{"formula": "tetragonal ordered PbZr₀.₅Ti₀.₅O₃", "sg": "P4mm", "case": "(110) surface, terminated by ZrTiO₄ over Pb₂O₂, from the bulk band edges", "xc": "r²SCAN", "E_vac − E_CBM [eV]": 2.49}
{"formula": "monoclinic Zr₂(PO₄)₂(SeO₄)", "sg": "Cc", "case": "(001) surface, terminated by ZrO over O, from the bulk band edges", "xc": "HSE", "E_vac − E_CBM [eV]": 3.71}
{"formula": "trigonal SrRuTaO₆", "sg": "P312", "case": "(101̄1) surface, terminated by 2 O over Ta, from the bulk band edges", "xc": "HSE", "E_vac − E_CBM [eV]": 4.75}
{"formula": "tetragonal Zn₄O₃S", "sg": "I4̄2m", "case": "(102) surface, terminated by Zn over Zn₂O₃S, from the bulk band edges", "xc": "HSE", "E_vac − E_CBM [eV]": 4.55}
{"formula": "luzonite-type In₀.₇₅Ga₀.₂₅As", "sg": "P4̄3m", "case": "(100) surface, terminated by a half-occupied layer of In over 2 As, from the bulk band edges", "xc": "r2SCAN+rVV10", "E_vac − E_CBM [eV]": 4.43}
{"formula": "orthorhombic CsCuS₄", "sg": "P2₁2₁2₁", "case": "(001) surface, terminated by Cs over S, from the bulk band edges", "xc": "r2SCAN+rVV10", "E_vac − E_CBM [eV]": 1.92}
{"formula": "CdC12N2H10Br2", "sg": "P-1", "case": "(01-1) surface, ending in H over Br, from the bulk band edges", "xc": "r2SCAN+rVV10", "E_vac − E_CBM [eV]": 3.46}
{"formula": "orthorhombic arsenic pentasulfide", "sg": "Fdd2", "case": "(100) surface, terminated by AsS over S, from the bulk band edges", "xc": "r2SCAN+rVV10", "E_vac − E_CBM [eV]": 4.36}
{"formula": "orthorhombic RbGd₂CuSe₄", "sg": "Cmcm", "case": "(001) surface, terminated by a half-occupied layer of RbCuSe over Se, from the bulk band edges", "xc": "r2SCAN+rVV10", "E_vac − E_CBM [eV]": 3.45}
{"formula": "orthorhombic Ba₂GeS₄", "sg": "Pnma", "case": "(010) surface, terminated by S over Ba₂GeS₂, from the bulk band edges", "xc": "r2SCAN+rVV10", "E_vac − E_CBM [eV]": 3.20}
{"formula": "AgMg2GaTe4", "sg": "I-42m", "case": "(110) surface, ending in Te over 2 Mg, from the bulk band edges", "xc": "r2SCAN+rVV10", "E_vac − E_CBM [eV]": 3.91}
{"formula": "monoclinic Cu₂NiSiO₅", "sg": "C2/m", "case": "(001) surface, terminated by O over 2 Cu, from the bulk band edges", "xc": "r2SCAN+U", "E_vac − E_CBM [eV]": 4.53}